Computed values

GaN(10-10) (clean surface), S atom (in F3S; bonded to 3 F, and to N of the surface) of reacted SF6 (split into F3S (on N), F (on N) and 2 × F (on Ga)), θ = 1.01 nm⁻² by r2SCAN ΔSCF on r2SCAN+rVV10 geometries (remark: not checked against measurements; other products may be lower) => initial-state part of the S 2p3/2 shift (relative to S bonded to 6 F in gaseous SF6) -4.20 eV